Gd₂LuO₆Sc (space group No. 14) was studied in PBE (remark: doubtful), where its CBM effective mass equals 5.85 m₀.
AlAs₂Ga (space group No. 31) was studied in PBEsol, where its volume per atom equals 23 Å3/atom.